Simulation summary

formula  symmetry  functional  volume [Å³/atom]
Ca2Ni4GaSi3  P4mm  r2SCAN meta-GGA  15.5
BaPt3ZnSi4 (barium platinum zinc silicide)  Cmcm  r²SCAN+rVV10  17.7